Task: estimate the RPBE//rev-vdW-DF2 result for the decomposition of chemisorbed or physisorbed SiCl2I2 to surface-bound SiCl2I and I on Ni/Si-terminated NiSi(111).
Answer: TS energy vs. gas-phase reactant 0.50 eV

Q: What does DD-r2SCAN give for Zn incorporated on the Si sublattice in 4H-carborundum (P6_3mc) (in its lowest form at each charge) (remark: not checked against measurements)?
A: The algebraically smallest eigenvalue of P_ij, the elastic dipole tensor, in the -1 charge state with E_F at the valence-band edge (positive if the crystal expands) is 2.2 eV, the middle principal elastic dipole moment at charge -1, Fermi level at VBM (sign convention: positive expands the crystal) is 8.5 eV and the largest principal value of the elastic dipole tensor in charge state -1 with the Fermi level at the VBM (positive for lattice expansion) is 13.0 eV.